Computed values

crystal  case  theory  remark  molecular ΔE$_{ads}$ (negative for binding) [eV]
amorphous Si3N4 with 4.3 NH2 and 4.3 NH per nm², carrying the product of RuO4 → RuO4* (with new covalent bonds)  H2 adsorbed, cell footprint 1.16 nm²  HSE06-D3(BJ)//r2SCAN+rVV10  not checked against measurements; one patch of a glass that a learned potential made; the precursor's own reaction is doubtful; the slab has a lower form  -0.10
Si(110):H with one Si–H bond per top-layer atom  SiHCl3 adsorbed, cell footprint 1.25 nm²  r2SCAN+rVV10  not checked against measurements  -0.29
clean Cu(111)  tetrakis(dimethylamido)hafnium adsorbed on a full inhibitor layer of thiophene (bound by thiophene → C4H3S* + ½ H2; 4.7 per nm²), less one molecule per cell,, cell footprint 1.48 nm²  optB88-vdW//r2SCAN+rVV10  not checked against measurements  -1.01
bare Ru(0001)  bis(ethylcyclopentadienyl)ruthenium adsorbed on a full inhibitor layer of isopropanol (bound by iPrOH → C3H7O* + ½ H2; 3.8 per nm²), 1.57 nm² cell  optB88-vdW//r2SCAN+rVV10  not checked against measurements  -0.80
amorphous SiO$_{2}$ surface with an OH density of 4.1 nm⁻²  MoO2Cl2 adsorbed on a full inhibitor layer of butylphosphonic acid (bound by BuPO3H2 + OH* → PC4H10O3* + H2O; 3.4 per nm²), cell footprint 1.45 nm²  HSE06-D3(BJ)//r2SCAN+rVV10  not checked against measurements; includes a rearrangement of the surface; one patch of a glass that a learned potential made; the slab has a lower form  -0.84
clean W(110)  phenol adsorbed, cell footprint 1.13 nm²  RPBE//r2SCAN+rVV10  not checked against measurements  -0.88
amorphous Al2O3 with 7.2 OH per nm²  Mo(CO)6 adsorbed on a full inhibitor layer of 1,2,4-triazole (bound by triazole + OH* → C2H2N3* + H2O; 2.7 per nm²), less one molecule per cell,, 1.11 nm² cell  rev-vdW-DF2//r2SCAN+rVV10  not checked against measurements; one patch of a glass that a learned potential made; the slab has a lower form  -0.47
amorphous TiO2 with 4.1 OH per nm²  MoO2Cl2 adsorbed on a full inhibitor layer of aniline (bound by aniline + OH* → C6H6N* + H2O; 2.7 per nm²), less one molecule per cell,, 1.46 nm² cell  rev-vdW-DF2//r2SCAN+rVV10  not checked against measurements; one patch of a glass that a learned potential made  -1.20